F substitution for O at the (100) twin boundary in m-HfO2, most stable site, charge +1, one solute atom per 1.10 nm² by r²SCAN (remark: no finite-size charge correction) -> d_min(F-Hf) at the F solute 2.15 Å, d_min(F-O) at the F solute 2.47 Å, Bader charge of the F solute -0.81 e, Voronoi cell volume of the F solute 13.4 Å3